r2SCAN+rVV10 run on parallel-stacked bilayer BN (Ab Bc registry), -2% equibiaxial strain, bottom-up stacking notation, uppercase anions (remark: not checked against measurements) finished: valence band maximum relative to the vacuum above (at K) = -5.894 eV, share of the valence band maximum on layer 1 from the bottom = 100 %, share of the valence band maximum on layer 2 from the bottom = 0.00 %
LDA run on single GeS sheet adopting the SnS crystal structure, with +1% biaxial strain applied, after relaxing an initially polar structure (remark: not checked against measurements) finished: valence band maximum relative to the vacuum above = -4.840 eV, conduction band minimum relative to the vacuum above = -3.514 eV
LDA run on MoSe₂–WSe₂–MoSe₂ trilayer slab with atomic planes in the sequence AbA BcB AbA, sites labeled bottom to top, uppercase for anions and lowercase for cations, strained to the same lattice parameter (remark: not checked against measurements) finished: valence band maximum relative to the vacuum above = -5.132 eV, conduction band minimum relative to the vacuum above = -4.167 eV
HSE06 on r2SCAN+rVV10 geometries run on single SnSe sheet adopting the SnS crystal structure, geometry optimization started from a polar phase (remark: not checked against measurements) finished: valence band maximum relative to the vacuum above (at 0.78 of the way from Γ to X) = -4.744 eV, conduction band minimum relative to the vacuum above (at 0.84 of the way from Γ to Y) = -3.134 eV